Crystal; Space group; System; Theory; Remark; Result
an extra N atom in amorphous TaC; -; mean over cells, no tunneling; PBEsol + harmonic transition-state theory on rescaled r²SCAN geometries and vibrations; "not checked against measurements; the glass itself settled at a site, which makes this unsure; a cell of the glass isn't fully settled; the settled glass's own saddles weren't calculated, which makes the barrier unsure; a most stable site has a host atom moved to another place, and a lower one may have been missed; the chain of hops may not join up in DFT; a site's energy may be too low, if the glass itself settled; an unconverged hop may be higher; for H in metallic glasses such barriers are mostly above the measured ones; a learned potential made the glass; may be off by several orders of magnitude"; "decadic logarithm of the 25 °C diffusion constant in m²/s -71.7; decadic logarithm of the 100 °C diffusion constant in m²/s -58.6; decadic logarithm of the 400 °C diffusion constant in m²/s -35.5"
tetragonal Nb4N3; I4/mmm; dissolved In, chemical potentials bounded by the elemental phases or spontaneous vacancy formation, competing compounds not considered; PBEsol on r²SCAN geometries; "the same calculation in r2SCAN missed its lab check; this route is in doubt"; "equilibrium Ea for Nb-vacancy-assisted diffusion from the ground-state site, Nb-rich 5.41 eV; activation energy for Nb-vacancy-mediated diffusion at equilibrium under N-rich conditions, referenced to the most stable site 3.37 eV"
monoclinic Al7BN8; Cm; iron interstitial, ordered alloy; DFT-HSE06; "a lower state may be missing; less sure for a partly filled d or f shell; the host's gap may be too narrow; this method missed its lab check"; "charge-state transition level (3+/2+) referenced to the VBM 0.91 eV; charge-state transition level (3+/2+) under the CBM 4.13 eV; charge-state transition level (2+/1+) referenced to the VBM 1.72 eV; charge-state transition level (2+/1+) under the CBM 3.32 eV; charge-state transition level (1+/0) referenced to the VBM 2.99 eV; charge-state transition level (1+/0) under the CBM 2.05 eV"
sinoite (Si2N2O); -; Pd(i) diffusion, path: the lowest for long-range travel along one line, charge +1; DFT-HSE06; "a rival form or path lies close; the supercell may bias an open shell's anisotropy; not checked against measurements"; "lowest principal value of the elastic dipole difference, saddle point minus orientation-averaged ground state (positive = expansive) 1.7 eV; middle eigenvalue of ΔP = P_saddle − ⟨P_ground state⟩, with ⟨ ⟩ the average over orientations (positive for lattice expansion) 2.6 eV; largest principal value of the saddle-point elastic dipole tensor relative to the orientationally averaged ground-state dipole tensor (positive for lattice expansion) 7.6 eV"